First-principles data

formula & symmetry & case & functional & remark & result \\
\hline
Co$_{5}$FeMn$_{6}$ & No. 71 & (001)-oriented surface, thickness t = 11.9 Å & DFT-PBEsol & - & workfunction 4.83 eV \\
S$_{6}$Sn$_{2}$Zr & No. 162 & substitutional iodine impurity at the sulfur site, 1 out of 18 & MACE-MPA-0+D3(BJ) (machine-learned potential) & - & ΔE$_{sub}$ -0.17 eV \\
Al$_{4}$Cu$_{2}$Rh & No. 65 & substitutional iron impurity at the copper site, 1 out of 8 & DFT-HSE06 & doubtful & total spin moment m$_{s}$ of the cell 1.498 Bohr magnetons; max. atomic spin moment m$_{s}$ 1.980 Bohr magnetons \\
enargite-type copper selenophosphate & - & substitutional molybdenum impurity at the phosphorus site, 1 out of 4 & DFT-r2SCAN & - & length of lattice vector a 7.704 Å; b 6.689 Å; cell parameter along the c axis 6.412 Å; mean dopant–neighbour distance over the 4 closest atoms 2.394 Å; relative variation of the volume per atom 1.244 % \\
CaMgSb & No. 139 & (100)-oriented surface, thickness t = 8.8 Å & DFT-HSE06 & doubtful: it includes the strain energy of another functional's geometry & surface energy σ 0.81 J/m² \\
Co$_{2}$Ni$_{3}$Pt & No. 166 & (0001)-oriented surface, thickness t = 6.2 Å & DFT-r2SCAN & - & computed band gap E$_{g}$ 0.00 eV \\
HfMoPdTi & No. 99 & - & DFT-r2SCAN & - & length of lattice vector a 3.248 Å; cell parameter along the c axis 6.389 Å \\
Ag$_{2}$F$_{5}$Zn & No. 63 & (010)-oriented surface, thickness t = 10.8 Å & SOGGA & - & computed band gap E$_{g}$ 0.00 eV \\
Ge$_{3}$La$_{2}$Mg$_{6}$ & No. 189 & (10-10)-oriented surface, thickness t = 21.3 Å & DFT-HSE06 & - & electronic DOS in a window of about ±0.2 eV centered on the Fermi energy 0.224 states/eV per atom \\
RaS$_{3}$Sr$_{2}$ & No. 164 & (11-20)-oriented surface, thickness t = 8.7 Å & HISS & - & VBM depth below vacuum 4.92 eV \\
Nb$_{2}$Pt$_{3}$S$_{6}$Se$_{4}$ & No. 156 & neutral platinum-on-sulfur antisite defect (site 3 of 6), vs. pure elements, 45 atoms/cell & r2SCAN+D3(BJ) & - & ΔE$_{f}$ 1.12 eV \\
Sc2RhIn8 & P4/mmm & neutral In vacancy (site 2 of 3), 33-atom cell, from the pure elements & rev-vdW-DF2 & doubtful: it includes the strain energy of another functional's geometry & ΔE$_{f}$ 0.69 eV \\
S$_{4}$TeZr & No. 10 & 2D slab, 2L & r2SCAN+D3(BJ) & - & VBM depth below vacuum 6.16 eV \\
Ca2Au3Zn6 & P31m & neutral Au interstitial, 33-atom cell, from the pure elements & r2SCAN+SOC & doubtful: it includes the strain energy of another functional's geometry & ΔE$_{f}$ -0.07 eV \\
In3Al3PSb5 & P3m1 & neutral P-on-Sb antisite (site 2 of 5), 36-atom cell, from the pure elements & MS-B86bl & - & ΔE$_{f}$ -0.30 eV \\
Rh$_{3}$Ru & - & slab cut parallel to the (100) plane, approximately 8 Å thick, with Co on the outermost Ru sites & AM05 & - & electronic DOS in a window of about ±0.2 eV centered on the Fermi energy 1.637 states/eV per atom; spin polarisation in the vicinity of the Fermi level -16.11 %; max. atomic spin moment m$_{s}$ 1.829 Bohr magnetons \\